mBEEF gives tetragonal scheelite BVO a computed widest gap near the Fermi level of 2.371 eV and a computed gap between filled and empty levels of 2.371 eV. r²SCAN predicts that Fe substituting for Ag in Ag2CdGeS4 in Pmn21 (1 in 8) has a lattice constant a of 7.815 Å, a lattice constant b of 7.022 Å, a lattice constant c of 6.616 Å, a mean distance from the doped site to its 4 nearest neighbours of 2.338 Å and a change in volume per atom of -1.298 %. GGA-PBEsol predicts that HfNb₂WC₄ (hafnium niobium tungsten carbide) in Cm has a volume of 11.0 Å³/atom. r²SCAN predicts that the (100) surface of MgSeO3 in Pnma (11.8 Å film) has an ionization energy of 6.91 eV.